Task: estimate the DFT-PBE result for a (0001)-cut slab of Al (approximately 12 Å thick, with Co on the outermost Al sites).
Answer: net spin moment 0.45 μB per atom

Q: What does revPBE give for VO2(R)?
A: The net spin moment is 0.33 μB per atom.